First-principles data

- Ba2Ag3P4 [Ibam]: r2SCAN bare Drude plasma energy 2.97 eV, smallest principal value of unscreened ħω_p 2.56 eV, lowest-energy plasmon 0.89 eV, above-plasmon transparency window width 0.00 eV, opaque-surface solar absorptance α_sol 66 %, visible light transmittance of a 10 nm film 41 %
- YSc5Ni4 [P4/mmm]: r2SCAN bare Drude plasma energy 4.89 eV, smallest principal value of unscreened ħω_p 4.27 eV, lowest-energy plasmon 13.01 eV, −ε1/ε2 at 633 nm 0.20, opaque-surface solar absorptance α_sol 43 %, visible light transmittance of a 10 nm film 44 %
- rhombohedral Ni3Se2: r2SCAN bare Drude plasma energy 3.30 eV, lowest-energy plasmon 3.53 eV, above-plasmon transparency window width 0.00 eV, −ε1/ε2 at 633 nm 0.52, opaque-surface solar absorptance α_sol 38 %, visible light transmittance of a 10 nm film 32 %
- Ag2Zn [I4/mmm]: r2SCAN bare Drude plasma energy 9.03 eV, smallest principal value of unscreened ħω_p 8.17 eV, −ε1/ε2 at 633 nm 7.4, opaque-surface solar absorptance α_sol 12 %, visible light transmittance of a 10 nm film 52 %, bandwidth of hyperbolic dispersion 0.00 eV
- CrMnIrAl [F-43m]: r2SCAN bare Drude plasma energy 3.81 eV, lowest-energy plasmon 19.39 eV, opaque-surface solar absorptance α_sol 51 %, visible light transmittance of a 10 nm film 23 %, ⟨ε2^inter⟩ (800–2500 nm) 15
- Hf2Nb2Zn [I4/mmm]: r2SCAN bare Drude plasma energy 5.14 eV, smallest principal value of unscreened ħω_p 3.35 eV, lowest-energy plasmon 18.81 eV, −ε1/ε2 at 633 nm 0.01, opaque-surface solar absorptance α_sol 40 %, visible light transmittance of a 10 nm film 22 %
- Mg8Ag6Sn [R-3]: r2SCAN bare Drude plasma energy 4.80 eV, smallest principal value of unscreened ħω_p 4.30 eV, lowest-energy plasmon 9.15 eV, −ε1/ε2 at 633 nm 0.75, opaque-surface solar absorptance α_sol 27 %, visible light transmittance of a 10 nm film 27 %
- MgGa4 [Imma]: r2SCAN bare Drude plasma energy 8.87 eV, smallest principal value of unscreened ħω_p 8.75 eV, lowest-energy plasmon 13.66 eV, −ε1/ε2 at 633 nm 1.7, opaque-surface solar absorptance α_sol 12 %, visible light transmittance of a 10 nm film 10 %
- Ca3MgAu3 [Cmcm]: r2SCAN bare Drude plasma energy 3.99 eV, smallest principal value of unscreened ħω_p 2.99 eV, lowest-energy plasmon 4.15 eV, above-plasmon transparency window width 0.00 eV, −ε1/ε2 at 633 nm 1.1, opaque-surface solar absorptance α_sol 27 %
- Sc3MgRu2 [P4/mmm]: r2SCAN bare Drude plasma energy 4.69 eV, smallest principal value of unscreened ħω_p 4.47 eV, lowest-energy plasmon 11.75 eV, opaque-surface solar absorptance α_sol 44 %, visible light transmittance of a 10 nm film 29 %, bandwidth of hyperbolic dispersion 0.00 eV
- SrMgGa2Al2 [P-3m1]: r2SCAN bare Drude plasma energy 6.10 eV, smallest principal value of unscreened ħω_p 4.36 eV, lowest-energy plasmon 12.77 eV, −ε1/ε2 at 633 nm 0.29, opaque-surface solar absorptance α_sol 34 %, visible light transmittance of a 10 nm film 19 %
- AgAu4Ge [Amm2]: r2SCAN bare Drude plasma energy 6.51 eV, smallest principal value of unscreened ħω_p 5.98 eV, −ε1/ε2 at 633 nm 1.1, opaque-surface solar absorptance α_sol 25 %, visible light transmittance of a 10 nm film 27 %, bandwidth of hyperbolic dispersion 0.00 eV